- monoclinic BrF2GeNa [P21/m]: r2SCAN+rVV10 dimensionless Fröhlich parameter α (electrons) 4.96, binding energy of the large electron polaron 153.2 meV, Fröhlich hole–LO-phonon coupling constant α 5.48, hole Fröhlich polaron binding energy E_pol 169.4 meV, mean longitudinal optical phonon energy ħω_LO 28 meV, total (electronic + ionic) dielectric constant used for polaron modeling 10.2
- trigonal H3Na3SSe2 [P3m1]: HSE06 calculated bandgap 3.76 eV
- monoclinic AgCs2PSe4 [C2]: DD-r2SCANH with spin-orbit coupling calculated bandgap 3.31 eV
- cubic Ba2O6TiZr [Fm-3m]: r2SCAN formation energy -3.50 eV per atom